Relaxed structures from a DFT study of the etch step (*O)Si(CH3)3 + HF(g) + NH3(g) → (*O)SiF(CH3)2 + CH4(g) + NH3(g) (HF replacing CH3, with NH3 as the proton's relay) on α-cristobalite SiO2(101) with 2.4 OSiMe3 and 2.4 OH per nm²

They can include metastable forms and reference structures, such as a clean host or a free molecule. Learned potentials proposed many of the starting structures, and made any amorphous part.

A slab (C12FH52NO64Si36), relaxed in r2SCAN+rVV10 with the first 40 atoms held:
166
Lattice="12.8567 0 0 -2.0524 12.6918 0 0 0 27.5" pbc="T T F"
H 7.08 2.814 6
H 3.353 5.987 6
H -0.375 9.16 6
H 8.755 12.333 6
H 1.73 0.184 6.474
H 10.859 3.357 6.474
H 7.132 6.53 6.474
H 3.405 9.703 6.474
O 5.86 1.102 7.332
O 2.133 4.275 7.332
O 11.262 7.448 7.332
O 7.535 10.621 7.332
Si 6.589 2.542 7.355
Si 2.862 5.715 7.355
Si -0.866 8.888 7.355
Si 8.264 12.061 7.355
Si 2.254 0.295 7.843
O 9.267 0.518 7.773
Si 11.383 3.467 7.843
O 5.539 3.691 7.773
Si 7.656 6.64 7.843
O 1.812 6.864 7.773
Si 3.929 9.813 7.843
O 10.941 10.037 7.773
O 0 2.816 7.898
O 9.129 5.989 7.898
O 5.402 9.162 7.898
O 1.675 12.335 7.898
Si 5.232 0.017 8.345
O 2.383 1.84 8.29
Si 1.505 3.19 8.345
O 11.512 5.013 8.29
Si 10.634 6.363 8.345
O 7.785 8.186 8.29
Si 6.907 9.536 8.345
O 4.058 11.358 8.29
O 7.806 2.577 8.414
O 4.078 5.75 8.414
O 0.351 8.923 8.414
O 9.481 12.096 8.414
Si 9.104 1.725 8.829
Si 5.375 4.89 8.849
Si 1.65 8.067 8.846
O 10.412 2.671 8.866
O 6.681 5.841 8.866
O 2.954 9.02 8.866
Si 10.775 11.236 8.852
O -0.772 12.185 8.867
O 5.305 0.62 9.84
O 1.548 3.811 9.837
O 10.69 6.99 9.836
O 6.911 10.151 9.853
O 8.873 1.13 10.303
O 5.166 4.278 10.329
O 1.443 7.496 10.338
O 10.538 10.664 10.345
O 0.393 1.923 11.232
O 9.449 5.133 11.173
O 2 11.468 11.231
Si 4.765 0.23 11.304
Si 1.052 3.4 11.313
Si 10.168 6.579 11.307
O 5.757 8.289 11.253
Si 6.431 9.752 11.351
O 11.028 0.583 11.732
Si 9.551 1.224 11.757
O 3.675 1.33 11.75
O 7.292 3.743 11.828
O -0.058 4.449 11.83
Si 5.796 4.356 11.817
O 3.557 6.945 11.834
Si 2.069 7.552 11.827
O 9.088 7.66 11.821
O -0.203 10.108 11.798
Si -1.701 10.712 11.838
O 5.363 10.832 11.929
Si 12.507 0.935 12.283
O 9.675 2.749 12.284
Si 8.807 4.113 12.255
O 5.887 5.882 12.332
Si 5.064 7.287 12.329
Si 1.293 10.456 12.278
O 5.963 0.245 12.387
O 2.281 3.453 12.357
O 11.386 6.563 12.366
O 2.119 9.078 12.39
O 7.675 9.779 12.384
O -1.593 12.232 12.397
O 8.603 0.385 12.743
Si 3.544 2.55 12.806
O 4.873 3.471 12.81
Si -0.176 5.713 12.837
O 1.131 6.659 12.781
O 10.252 9.822 12.833
Si 8.931 8.884 12.869
Si 5.24 12.144 12.86
O 8.924 4.737 13.748
O 5.15 8.006 13.75
O 12.475 1.601 13.761
H 12.215 2.524 13.849
O 1.313 11.121 13.776
H 1.024 12.038 13.865
H 8.401 5.519 13.954
O 3.293 1.89 14.246
O -0.326 5.161 14.341
O 8.718 8.298 14.346
H 4.58 7.742 14.539
O 5.136 11.854 14.458
H 8.216 2.405 14.726
H 6.517 1.976 14.912
H 6.589 6.118 14.879
H 11.161 7.935 14.946
H 0.057 8.139 14.863
H 8.018 11.682 14.884
H 10.311 0.72 15.073
H 2.349 10.213 15.147
H 6.233 9.712 15.15
H 3.954 10.471 15.305
C 7.506 1.884 15.369
C -0.761 7.747 15.475
C 7.771 12.54 15.513
Si 7.973 0.096 15.629
F 3.701 7.605 15.713
H 3.389 8.792 15.73
N 3.163 9.967 15.714
H 0.868 3.083 15.772
Si -0.434 5.942 15.816
C 7.144 6.334 15.795
Si 7.931 8.026 15.782
Si 3.137 2.108 15.881
H 3.755 4.503 15.877
H 0.799 1.347 16.043
H 7.849 5.524 15.991
H 4.744 0.262 16.123
H 5.175 3.49 16.123
C 6.655 9.338 16.081
H 10.135 5.053 16.159
H 1.992 6.288 16.212
C 1.336 2.259 16.312
H 7.481 2.418 16.324
C 4.12 3.603 16.379
H -0.779 8.321 16.404
H 1.044 12.398 16.44
H 8.219 12.371 16.495
C 3.802 0.524 16.61
H 6.402 6.319 16.599
H 7.099 10.165 16.634
C 11.075 5.022 16.714
H 5.838 8.918 16.674
H 3.018 10.328 16.65
H 11.371 3.971 16.795
C 1.158 5.845 16.763
H 1.429 4.832 17.055
H 9.924 7.37 17.143
C 9.166 8.15 17.169
H 9.671 9.119 17.151
C 5.283 12.256 17.305
H 1.206 2.435 17.384
H 4.051 3.786 17.455
H 5.285 11.176 17.452
H 4.282 12.638 17.505
H 3.974 0.599 17.686
H 10.903 5.394 17.725
H 1.043 6.428 17.684
H 8.634 8.07 18.122
H 5.944 12.683 18.065

A slab (C12FH52NO64Si36), relaxed in r2SCAN+rVV10 with the first 40 atoms held:
166
Lattice="12.8567 0 0 -2.0524 12.6918 0 0 0 27.5" pbc="T T F"
H 7.08 2.814 6
H 3.353 5.987 6
H -0.375 9.16 6
H 8.755 12.333 6
H 1.73 0.184 6.474
H 10.859 3.357 6.474
H 7.132 6.53 6.474
H 3.405 9.703 6.474
O 5.86 1.102 7.332
O 2.133 4.275 7.332
O 11.262 7.448 7.332
O 7.535 10.621 7.332
Si 6.589 2.542 7.355
Si 2.862 5.715 7.355
Si -0.866 8.888 7.355
Si 8.264 12.061 7.355
Si 2.254 0.295 7.843
O 9.267 0.518 7.773
Si 11.383 3.467 7.843
O 5.539 3.691 7.773
Si 7.656 6.64 7.843
O 1.812 6.864 7.773
Si 3.929 9.813 7.843
O 10.941 10.037 7.773
O 0 2.816 7.898
O 9.129 5.989 7.898
O 5.402 9.162 7.898
O 1.675 12.335 7.898
Si 5.232 0.017 8.345
O 2.383 1.84 8.29
Si 1.505 3.19 8.345
O 11.512 5.013 8.29
Si 10.634 6.363 8.345
O 7.785 8.186 8.29
Si 6.907 9.536 8.345
O 4.058 11.358 8.29
O 7.806 2.577 8.414
O 4.078 5.75 8.414
O 0.351 8.923 8.414
O 9.481 12.096 8.414
Si 9.104 1.725 8.829
Si 5.375 4.89 8.849
Si 1.65 8.067 8.846
O 10.412 2.671 8.866
O 6.682 5.841 8.865
O 2.954 9.02 8.865
Si 10.775 11.236 8.851
O -0.772 12.185 8.867
O 5.298 0.624 9.839
O 1.547 3.814 9.836
O 10.691 6.986 9.836
O 6.915 10.151 9.853
O 8.871 1.129 10.302
O 5.168 4.277 10.329
O 1.447 7.494 10.338
O 10.542 10.66 10.343
O 0.414 1.914 11.229
O 9.476 5.119 11.185
O 5.783 8.274 11.249
O 2.026 11.456 11.235
Si 4.779 0.223 11.309
Si 1.065 3.394 11.315
Si 10.183 6.57 11.312
Si 6.446 9.741 11.351
O 11.042 0.58 11.705
Si 9.562 1.21 11.751
O 3.686 1.308 11.782
O 7.304 3.739 11.813
Si 5.806 4.348 11.813
O -0.048 4.433 11.85
O 3.573 6.943 11.819
Si 2.082 7.544 11.823
O 9.1 7.645 11.831
O -0.188 10.108 11.784
Si -1.687 10.706 11.831
O 5.37 10.808 11.937
Si 12.517 0.927 12.271
O 9.678 2.731 12.291
O 2.302 3.448 12.35
Si 8.817 4.099 12.258
O 5.897 5.871 12.337
Si 5.079 7.279 12.324
Si 1.307 10.447 12.277
O 5.994 0.243 12.372
O 11.41 6.564 12.361
O 2.128 9.066 12.394
O 7.695 9.775 12.377
O -1.584 12.225 12.394
O 8.632 0.351 12.739
Si 3.558 2.547 12.818
O 4.892 3.459 12.809
Si -0.16 5.708 12.843
O 1.155 6.642 12.779
O 10.273 9.811 12.828
Si 8.948 8.879 12.868
Si 5.256 12.128 12.859
O 12.471 1.59 13.75
O 5.16 8.003 13.742
H 12.188 2.507 13.837
O 8.916 4.715 13.755
O 1.319 11.109 13.776
H 1.009 12.018 13.866
H 8.37 5.477 13.971
O 3.301 1.916 14.269
O 8.739 8.305 14.35
O -0.318 5.177 14.353
H 4.6 7.737 14.537
O 5.137 11.844 14.455
H 7.914 2.36 14.551
H 0.075 8.161 14.846
H 6.608 6.144 14.898
H 11.178 7.964 14.932
H 8.026 11.827 14.943
H 10.211 0.877 15.12
H 6.288 1.911 15.06
H 6.238 9.709 15.128
H 2.347 10.19 15.166
C 7.343 1.876 15.344
H 3.953 10.462 15.305
C -0.745 7.777 15.462
Si 7.905 0.125 15.637
C 7.715 12.674 15.559
H 0.839 3.135 15.732
F 3.734 7.599 15.724
H 3.409 8.776 15.742
N 3.17 9.953 15.724
Si -0.426 5.973 15.82
C 7.164 6.361 15.813
Si 7.952 8.053 15.788
Si 3.092 2.133 15.899
H 3.74 4.519 15.904
H 0.741 1.402 16.01
H 7.874 5.554 16.008
C 6.681 9.372 16.063
H 4.659 0.256 16.17
H 7.468 2.481 16.246
H 5.136 3.499 16.24
H 10.137 5.106 16.172
H 2.003 6.308 16.224
C 1.285 2.307 16.284
C 4.069 3.621 16.435
H -0.759 8.36 16.386
H 0.944 12.425 16.462
C 3.716 0.537 16.642
H 6.424 6.343 16.619
H 7.137 10.222 16.571
H 8.151 12.54 16.553
C 11.078 5.068 16.724
H 5.878 8.977 16.692
H 3.034 10.315 16.661
H 11.366 4.015 16.805
C 1.162 5.877 16.774
H 1.424 4.865 17.077
H 9.693 9.162 17.142
H 9.938 7.412 17.168
C 9.184 8.196 17.177
C 5.223 12.262 17.308
H 1.136 2.491 17.352
H 3.941 3.816 17.503
H 5.356 11.195 17.488
H 4.176 12.52 17.47
H 3.873 0.61 17.72
H 10.914 5.443 17.736
H 1.046 6.469 17.689
H 7.853 0.099 18.072
H 8.648 8.137 18.129

A slab (C12FH52NO64Si36), relaxed in r2SCAN+rVV10 with the first 40 atoms held:
166
Lattice="12.8567 0 0 -2.0524 12.6918 0 0 0 27.5" pbc="T T F"
H 7.08 2.814 6
H 3.353 5.987 6
H -0.375 9.16 6
H 8.755 12.333 6
H 1.73 0.184 6.474
H 10.859 3.357 6.474
H 7.132 6.53 6.474
H 3.405 9.703 6.474
O 5.86 1.102 7.332
O 2.133 4.275 7.332
O 11.262 7.448 7.332
O 7.535 10.621 7.332
Si 6.589 2.542 7.355
Si 2.862 5.715 7.355
Si -0.866 8.888 7.355
Si 8.264 12.061 7.355
Si 2.254 0.295 7.843
O 9.267 0.518 7.773
Si 11.383 3.467 7.843
O 5.539 3.691 7.773
Si 7.656 6.64 7.843
O 1.812 6.864 7.773
Si 3.929 9.813 7.843
O 10.941 10.037 7.773
O 0 2.816 7.898
O 9.129 5.989 7.898
O 5.402 9.162 7.898
O 1.675 12.335 7.898
Si 5.232 0.017 8.345
O 2.383 1.84 8.29
Si 1.505 3.19 8.345
O 11.512 5.013 8.29
Si 10.634 6.363 8.345
O 7.785 8.186 8.29
Si 6.907 9.536 8.345
O 4.058 11.358 8.29
O 7.806 2.577 8.414
O 4.078 5.75 8.414
O 0.351 8.923 8.414
O 9.481 12.096 8.414
Si 9.102 1.724 8.836
Si 5.376 4.889 8.847
Si 1.652 8.069 8.846
Si 10.776 11.238 8.845
O 10.412 2.668 8.866
O 6.682 5.841 8.865
O 2.956 9.021 8.864
O -0.772 12.187 8.867
O 5.285 0.643 9.832
O 1.55 3.801 9.843
O 10.683 6.977 9.842
O 6.918 10.144 9.852
O 8.862 1.146 10.319
O 5.167 4.273 10.323
O 1.471 7.503 10.346
O 10.546 10.646 10.327
O 9.575 5.053 11.223
O 2.165 11.383 11.214
Si 4.849 0.18 11.31
O 0.477 1.871 11.252
Si 1.118 3.352 11.333
Si 10.241 6.524 11.329
O 5.893 8.218 11.287
Si 6.517 9.704 11.361
O 11.074 0.588 11.624
O 7.349 3.721 11.735
O -0.115 10.131 11.682
Si 9.584 1.183 11.757
Si 5.839 4.295 11.793
O 3.641 6.975 11.799
Si 2.135 7.53 11.818
Si -1.63 10.676 11.79
O 3.714 1.176 11.877
O 0.013 4.376 11.91
O 9.133 7.543 11.909
O 5.428 10.731 11.982
O 6.114 0.235 12.306
Si 12.531 0.885 12.256
O 2.383 3.391 12.333
Si 8.834 4.067 12.275
O 11.507 6.551 12.33
Si 5.15 7.235 12.345
O 7.815 9.769 12.321
Si 1.356 10.446 12.256
O 9.669 2.683 12.368
O 5.908 5.8 12.37
O 2.134 9.037 12.446
O -1.578 12.181 12.39
O 8.728 0.261 12.756
Si 3.612 2.472 12.844
O 4.966 3.35 12.767
O 1.252 6.586 12.774
O 10.394 9.718 12.777
Si -0.087 5.686 12.855
Si 9.029 8.849 12.859
Si 5.322 12.08 12.862
O 12.421 1.502 13.75
O 1.324 11.129 13.735
O 8.831 4.712 13.766
O 5.225 7.952 13.77
H 1.005 12.036 13.81
H 12.026 2.372 13.858
H 8.416 5.574 13.88
O 3.351 1.926 14.336
H 7.418 2.245 14.428
O -0.264 5.222 14.381
O 8.795 8.362 14.373
H 2.816 9.288 14.443
O 5.113 11.793 14.441
H 4.902 7.557 14.627
H 11.193 7.982 14.827
H 0.084 8.19 14.758
H 5.771 1.801 14.872
H 3.368 4.955 15.018
H 9.411 11.338 15.13
H 9.821 0.606 15.247
C 6.799 1.832 15.229
H 3.964 10.178 15.172
N 3.236 9.486 15.348
C -0.741 7.831 15.384
H 6.419 10.066 15.361
H 0.695 3.3 15.454
H 4.899 4.214 15.475
H 10.763 10.327 15.625
Si 7.432 0.158 15.724
Si 3.058 2.635 15.827
C 3.848 4.312 15.761
Si -0.421 6.047 15.824
H 3.715 8.432 15.78
Si 8.64 9.087 15.869
H 2.525 9.912 15.928
C 9.734 10.599 15.868
H 0.832 1.616 15.954
F 4.223 7.392 16.009
C 9.236 0.337 16.13
H 6.853 2.536 16.065
C 1.225 2.621 16.121
H 10.148 5.157 16.153
C 6.855 9.474 16.165
H 1.988 6.487 16.319
H -0.767 8.462 16.275
H 6.275 8.553 16.259
H 7.617 12.131 16.565
H 3.812 4.852 16.707
C 11.085 5.127 16.711
H 11.39 4.078 16.782
C 1.132 6.057 16.843
H 9.736 11.091 16.844
H 9.348 1.149 16.854
H 3.397 12.011 16.965
H 3.457 0.543 17.086
H 8.596 6.947 17.097
H 6.756 10.024 17.104
C 3.806 1.577 17.161
H 4.893 1.576 17.153
H 1 2.903 17.152
H 1.423 5.075 17.211
H 10.198 7.675 17.237
C 9.134 7.891 17.203
C 4.466 12.094 17.162
H 4.853 11.098 17.385
H 10.904 5.491 17.723
H 0.94 6.687 17.719
H 6.634 0.011 18.061
H 3.48 1.957 18.133
H 8.847 8.318 18.168
